Computed values

Mo2VTi2 (space group R-3m), at 2 gigapascals by r2SCAN meta-GGA => unit-cell parameter a 4.408 Å, c-axis lattice parameter 13.57 Å, crystallographic density D_x 7.388 g/cm³, mean nearest-neighbor separation 2.642 Å, shortest V–neighbor distance in the first coordination shell 2.722 Å, maximum first-shell V–neighbour separation r_max 3.064 Å
ZrYNO2 (space group I2_12_12_1) by HSE06 hybrid DFT => unit-cell parameter a 5.636 Å, b-axis length 5.778 Å, c-axis lattice parameter 8.116 Å, crystallographic density D_x 5.683 g/cm³, mean nearest-neighbor separation 2.143 Å, shortest N–neighbor distance in the first coordination shell 2.056 Å